Relaxed structures from a DFT study of interstitial C at the coincidence interface of IrAl(110) with Ta-terminated WC-type TaN(0001)

They can include metastable forms and reference structures, such as a clean host or a free molecule. Learned potentials proposed many of the starting structures, and made any amorphous part.

A slab (Al54CIr54N48Ta64), relaxed in r2SCAN with the first 50 atoms held:
221
Lattice="8.9807 4.2335 0 -8.9807 8.4671 0 0 0 34.85" pbc="T T F"
N -1.95 5.707 13.745
N 2.542 7.819 13.743
N -0.244 8.087 13.735
N -3.048 8.346 13.741
N 0.279 0.396 13.771
N 4.77 2.49 13.796
N 1.943 2.751 13.801
N -0.867 3.027 13.798
N 6.431 4.882 13.774
N 3.621 5.139 13.768
N 0.834 5.423 13.755
N -4.744 5.977 13.754
N 5.324 7.54 13.77
N -5.87 8.606 13.757
N 1.433 10.465 13.773
N -1.383 10.711 13.787
Ta 7.754 3.913 15.245
Ta 4.907 4.146 15.25
Ta 2.093 4.402 15.232
Ta -0.686 4.708 15.226
Ta -3.432 4.993 15.222
Ta 3.816 6.78 15.239
Ta 1.089 7.094 15.209
Ta -1.684 7.385 15.189
Ta -4.498 7.653 15.209
Ta -7.346 7.911 15.234
Ta 2.78 9.493 15.228
Ta -0.026 9.739 15.248
Ta 3.264 1.744 15.273
Ta 0.398 1.987 15.285
Ta 6.559 6.486 15.271
Ta -2.857 9.975 15.262
Ir -1.328 6.019 17.545
Ir 1.797 1.844 17.639
Al -2.725 3.888 17.629
Al 6.279 3.965 17.634
Ir 1.757 6.003 17.62
Ir -4.348 6.069 17.555
Al 3.213 8.14 17.605
Al -5.789 8.193 17.612
Al -2.82 8.19 17.594
Al 0.174 8.168 17.595
Ir -4.238 10.334 17.624
Ir -1.291 10.347 17.609
Ir 1.663 10.329 17.58
Al 0.239 12.428 17.623
Ir -1.173 1.817 17.67
Al 0.322 3.906 17.663
Al 3.326 3.947 17.651
Ir 4.801 6.023 17.682
Ta 3.279 1.807 6.509
Ta 0.473 2.071 6.51
Ta -2.334 2.334 6.509
Ta 7.769 3.925 6.51
Ta 4.963 4.188 6.51
Ta 2.157 4.451 6.508
Ta -0.649 4.715 6.504
Ta -3.455 4.981 6.502
Ta 3.841 6.833 6.505
Ta 1.035 7.098 6.501
Ta -1.772 7.364 6.5
Ta -4.579 7.629 6.503
Ta -7.386 7.894 6.507
Ta 2.719 9.481 6.502
Ta -0.088 9.746 6.503
Ta -2.895 10.011 6.506
N 0.283 0.398 7.985
N 4.774 2.515 7.984
N 1.967 2.778 7.985
N -0.839 3.041 7.984
N 6.457 4.895 7.986
N 3.651 5.159 7.983
N 0.846 5.423 7.979
N -1.96 5.689 7.976
N -4.766 5.955 7.976
N 5.336 7.54 7.98
N 2.531 7.806 7.977
N -0.275 8.072 7.975
N -3.082 8.338 7.976
N -5.89 8.602 7.981
N 1.408 10.454 7.978
N -1.399 10.719 7.981
Ta 3.28 1.801 9.416
Ta 0.473 2.064 9.418
Ta -2.334 2.328 9.415
Ta 7.771 3.918 9.416
Ta 4.963 4.18 9.416
Ta 2.157 4.444 9.413
Ta -0.648 4.709 9.409
Ta -3.453 4.975 9.406
Ta 3.842 6.826 9.409
Ta 1.038 7.092 9.403
Ta -1.768 7.358 9.401
Ta -4.575 7.624 9.405
Ta -7.383 7.888 9.412
Ta 2.722 9.475 9.406
Ta -0.084 9.741 9.408
Ta -2.892 10.005 9.412
N 0.283 0.394 10.876
N 4.774 2.51 10.876
N 1.964 2.772 10.878
N -0.843 3.036 10.876
N 6.455 4.889 10.878
N 3.649 5.152 10.874
N 0.844 5.419 10.866
N -1.959 5.687 10.861
N -4.762 5.955 10.861
N 5.335 7.536 10.87
N 2.534 7.805 10.862
N -0.269 8.073 10.857
N -3.077 8.337 10.859
N -5.888 8.599 10.868
N 1.413 10.454 10.865
N -1.396 10.717 10.871
Ta 3.279 1.799 12.335
Ta 0.464 2.061 12.34
Ta -2.342 2.325 12.334
Ta 7.767 3.916 12.336
Ta 4.955 4.175 12.337
Ta 2.148 4.439 12.328
Ta -0.653 4.707 12.321
Ta -3.453 4.978 12.316
Ta 3.838 6.826 12.322
Ta 1.041 7.096 12.309
Ta -1.759 7.364 12.303
Ta -4.567 7.629 12.313
Ta -7.38 7.891 12.328
Ta 2.728 9.482 12.316
Ta -0.077 9.747 12.321
Ta -2.888 10.007 12.328
Al -5.767 6.038 19.701
Al -2.776 6.035 19.678
Al 0.229 6.04 19.684
Al 3.242 6.046 19.729
Ir -1.272 8.158 19.736
Ir 1.72 8.159 19.739
Al -2.744 10.283 19.749
Al 0.232 10.279 19.724
Al 0.265 1.813 19.78
Al 3.254 1.816 19.77
Ir -1.245 3.923 19.774
Ir 1.759 3.917 19.799
Ir 4.755 3.923 19.817
Ir 7.74 3.936 19.813
Al 6.251 6.047 19.77
Ir -7.241 8.174 19.786
Ir -4.258 8.169 19.755
Ir 4.725 8.161 19.754
Ir -4.247 6.045 21.841
Ir -1.255 6.044 21.843
Ir -1.248 1.813 21.895
Ir 1.744 1.806 21.896
Al -2.754 3.929 21.867
Al 0.244 3.927 21.883
Al 3.238 3.926 21.886
Al 6.241 3.926 21.9
Ir 1.733 6.047 21.856
Ir 4.73 6.048 21.873
Al -5.745 8.155 21.879
Al -2.745 8.156 21.856
Al 0.24 8.159 21.858
Al 3.231 8.164 21.858
Ir -4.24 10.268 21.88
Ir -1.247 10.27 21.873
Ir 1.737 10.275 21.858
Al 0.248 12.391 21.896
Al 0.244 1.798 24.04
Al 3.238 1.799 24.006
Ir -1.255 3.915 23.977
Ir 1.734 3.914 23.981
Ir 4.718 3.924 23.963
Ir 7.731 3.924 23.989
Al -5.737 6.043 23.985
Al -2.742 6.038 23.98
Al 0.241 6.044 23.986
Al 3.226 6.049 23.991
Al 6.224 6.042 24.002
Ir -7.239 8.153 23.984
Ir -4.227 8.154 23.951
Ir -1.246 8.17 23.967
Ir 1.74 8.175 23.967
Ir 4.732 8.163 23.956
Al -2.743 10.278 24
Al 0.247 10.283 24.026
Ir -4.232 6.033 26.03
Ir -1.248 6.04 26.034
Ir 1.734 6.045 26.036
Ir 4.719 6.05 26.036
Ir -4.244 10.272 26.041
Ir -1.274 1.768 26.09
Ir 1.758 1.761 26.094
Al -2.751 3.922 26.134
Al 0.232 3.917 26.139
Al 3.202 3.926 26.135
Al 6.161 3.93 26.086
Al -5.67 8.149 26.079
Al -2.713 8.155 26.128
Al 0.255 8.167 26.133
Al 3.237 8.163 26.131
Ir -1.266 10.318 26.09
Ir 1.762 10.313 26.083
Al 0.246 12.39 26.234
Ir -1.274 3.929 28.123
Ir 1.7 3.928 28.123
Ir 4.671 3.941 28.099
Ir -4.181 8.138 28.096
Ir -1.212 8.153 28.119
Ir 1.762 8.153 28.12
Ir 4.734 8.158 28.116
Ir 7.434 3.933 28.241
Ir -6.944 8.146 28.237
Al 0.223 1.892 28.3
Al -2.729 6.041 28.342
Al 3.215 6.04 28.346
Al 0.266 10.189 28.297
Al 3.293 1.87 28.394
Al -5.661 5.975 28.407
Al 0.243 6.042 28.355
Al 6.149 6.106 28.41
Al -2.802 10.21 28.394
C 0.246 12.39 28.69
